Calculations on Rb$_2$HfBr$_4$I$_2$ [C2/m] (-1.2% uniaxial strain along [010]) with PET-OMat-S (machine-learned potential) yield an E(ε) − E(0) of 0.194 meV atom⁻¹ and a uniaxial stress (tension positive) of -0.133 GPa.
With r2SCAN meta-GGA, we obtain for ordered Al$_{0.5}$In$_{0.5}$P$_{0.25}$As$_{0.25}$Sb$_{0.5}$ [Cm] (-1.5% uniaxial strain along [100]) an E(ε) − E(0) of 1.969 meV atom⁻¹ and a uniaxial stress (tension positive) of -1.499 GPa.
Calculations on GaAl$_2$P$_2$As [I$\bar{4}$m2] (+1.5% biaxial strain in the (001) plane) with DFT (PBEsol) yield an E(ε) − E(0) of 3.550 meV atom⁻¹ and an average in-plane stress (tensile positive) of 1.774 GPa.
With Stillinger-Weber (force field), we obtain for 15R-ZnS [R3m] (+3% biaxial strain in the (0001) plane) an E(ε) − E(0) of 10.56 meV atom⁻¹ and an average in-plane stress (tensile positive) of 3.064 GPa.
With GAM, we obtain for SnGeSi$_4$ [I$\bar{4}$m2] (+2.4% shear strain between [110] and [001]) an E(ε) − E(0) of 2.745 meV atom⁻¹ and a tangential stress of 1.592 GPa.
With r2SCAN meta-GGA, we obtain for Na$_2$BeGeSe$_3$S [P1] (-0.75% biaxial strain in the (001) plane) an E(ε) − E(0) of 0.887 meV atom⁻¹ and an average in-plane stress (tensile positive) of -0.606 GPa.
Calculations on ordered ZnS$_{0.8}$Te$_{0.2}$ [P3m1] (-3% uniaxial strain along [1-100], other dimensions held) with r2SCAN meta-GGA yield an E(ε) − E(0) of 7.139 meV atom⁻¹ and a uniaxial stress (tension positive) of -3.645 GPa.
With r2SCAN meta-GGA, we obtain for BeHgZn2S4 [R3m] (-1.5% strain applied along the [1-100] axis) an E(ε) − E(0) of 1.086 meV atom⁻¹ and a uniaxial stress (tension positive) of -1.179 GPa.
With DFT (PBEsol), we obtain for Al$_5$BN$_6$ [P31m] (+1% uniaxial strain along [0001]) an E(ε) − E(0) of 1.005 meV atom⁻¹ and a uniaxial stress (tension positive) of 3.519 GPa.
Calculations on Al$_2$SSe$_2$ [Cc] (-2% biaxial strain in the (010) plane) with DFT (PBEsol) yield an E(ε) − E(0) of 4.263 meV atom⁻¹ and an average in-plane stress (tensile positive) of -1.493 GPa.
With r2SCAN meta-GGA, we obtain for ordered CdS$_{0.5}$Se$_{0.5}$ [R3m] (-1.5% biaxial strain in the (0001) plane) an E(ε) − E(0) of 3.895 meV atom⁻¹ and an average in-plane stress (tensile positive) of -1.398 GPa.
Calculations on TiSnPtS$_6$ [R3] (-2.4% biaxial strain in the (0001) plane) with rVV10 yield an E(ε) − E(0) of 10.39 meV atom⁻¹ and an average in-plane stress (tensile positive) of -3.306 GPa.
Calculations on MgYScHfO$_6$ [R3] (-3.6% biaxial strain in the (0001) plane, other dimensions held) with r2SCAN meta-GGA yield an E(ε) − E(0) of 44.87 meV atom⁻¹ and an average in-plane stress (tensile positive) of -17.72 GPa.
Calculations on θ-aluminium oxide (-2% biaxial strain in the (001) plane) with rigid-ion Morse (force field) yield an E(ε) − E(0) of 6.321 meV atom⁻¹ and an average in-plane stress (tensile positive) of -5.171 GPa.
With vdW-DF3-opt1, we obtain for Mg$_4$Cd$_2$TeSe$_5$ [P1] (+2% uniaxial strain along [001]) an E(ε) − E(0) of 1.433 meV atom⁻¹ and a uniaxial stress (tension positive) of 0.862 GPa.
Calculations on Ag$_2$ZnSiS$_4$ [Pc] (-1.5% biaxial strain in the (010) plane) with DFT (PBEsol) yield an E(ε) − E(0) of 2.962 meV atom⁻¹ and an average in-plane stress (tensile positive) of -1.568 GPa.
With r2SCAN meta-GGA, we obtain for Mg3CdTe4 [P-43m] (-1.5% uniaxial strain along [111], other dimensions held) an E(ε) − E(0) of 1.629 meV atom⁻¹ and a uniaxial stress (tension positive) of -0.973 GPa.
With r2SCAN meta-GGA, we obtain for 2-manganese tetraphosphide (+2% biaxial strain in the (010) plane) an E(ε) − E(0) of 13.44 meV atom⁻¹ and an average in-plane stress (tensile positive) of 7.076 GPa.
Calculations on LuScTe2BrCl [Pmm2] (-3% biaxial strain in the (001) plane) with DFT-LDA yield an E(ε) − E(0) of 19.88 meV atom⁻¹ and an average in-plane stress (tensile positive) of -3.652 GPa.
Calculations on Ag2HgSnS3Se [Cm] (+2% uniaxial strain along [010], other dimensions held) with BEEF-vdW yield an E(ε) − E(0) of 1.897 meV atom⁻¹ and a uniaxial stress (tension positive) of 1.155 GPa.
Calculations on NiAs-type aluminum arsenide (-2.4% biaxial strain in the (0001) plane) with HSE06 hybrid DFT (remark: doubtful) yield an E(ε) − E(0) of 11.77 meV atom⁻¹.
With r²SCAN+D3(BJ), we obtain for InAl5As3P3 [P3m1] (-3% biaxial strain in the (0001) plane, other dimensions held) an E(ε) − E(0) of 27.00 meV atom⁻¹ and an average in-plane stress (tensile positive) of -6.822 GPa.
Calculations on ordered Cs$_{1.5}$Na$_{0.5}$Mo$_{0.5}$W$_{0.5}$O$_4$ [P3m1] (-1% biaxial strain in the (0001) plane) with vdW-DF3-opt1 yield an E(ε) − E(0) of 1.276 meV atom⁻¹ and an average in-plane stress (tensile positive) of -0.740 GPa.
With DFT (PBEsol), we obtain for hexagonal gallium sesquisulfide [P6$_1$] (+2% biaxial strain in the (0001) plane) an E(ε) − E(0) of 3.283 meV atom⁻¹ and an average in-plane stress (tensile positive) of 1.153 GPa.
Calculations on LaPt$_3$Al$_2$ [P6/mmm] (+4.5% shear strain between [0001] and [11-20]) with PET-OMAD-S (machine-learned potential) yield an E(ε) − E(0) of 6.910 meV atom⁻¹ and a tangential stress of 2.727 GPa.
With DFT-LDA, we obtain for CaGe4O9 [C2] (+1% biaxial strain in the (010) plane) an E(ε) − E(0) of 1.669 meV atom⁻¹ and an average in-plane stress (tensile positive) of 2.265 GPa.
Calculations on MgBi$_2$Te$_4$ [R$\bar{3}$m] (+1.2% shear strain between [0001] and [1-100]) with GFN1-xTB (tight binding) yield an E(ε) − E(0) of 0.226 meV atom⁻¹ and a tangential stress of 0.273 GPa.
Calculations on Ti2Ge5C7 [R3m] (+2.4% biaxial strain in the (0001) plane, other dimensions held) with DFT (PBEsol) yield an E(ε) − E(0) of 18.62 meV atom⁻¹ and an average in-plane stress (tensile positive) of 9.623 GPa.
Calculations on Al$_4$NSb$_3$ [I$\bar{4}$2m] (+4.5% uniaxial strain along [110]) with r²SCAN-L yield an E(ε) − E(0) of 13.28 meV atom⁻¹ and a uniaxial stress (tension positive) of 4.076 GPa.
Calculations on ottemannite (tin sesquisulfide) (+1.5% uniaxial strain along [010]) with DFT (PBEsol) yield an E(ε) − E(0) of 1.124 meV atom⁻¹ and a uniaxial stress (tension positive) of 1.047 GPa.
With r2SCAN meta-GGA, we obtain for 2H-Si$_{0.5}$Ge$_{0.5}$ (+1.2% shear strain between [11-20] and [0001]) an E(ε) − E(0) of 0.486 meV atom⁻¹ and a tangential stress of 0.609 GPa.
Calculations on SrAl$_2$Te$_4$ [P4/nbm] (-1% biaxial strain in the (110) plane) with DFT (PBEsol) yield an E(ε) − E(0) of 1.357 meV atom⁻¹ and an average in-plane stress (tensile positive) of -0.692 GPa.